First-principles data

YCo₂P₂ (I4/mmm), -0.8% biaxial strain in the (100) plane by SevenNet-l3i5 (machine-learned potential) => energy difference ΔE with respect to the unstrained lattice 1.595 meV/atom, mean in-plane stress (negative in compression) -2.333 GPa
wurtzite indium monophosphide, +1.5% uniaxial strain along [1-100], other dimensions held by SCAN+rVV10 => energy difference ΔE with respect to the unstrained lattice 1.441 meV/atom, longitudinal stress in uniaxial tension (+) or compression (−) 1.607 GPa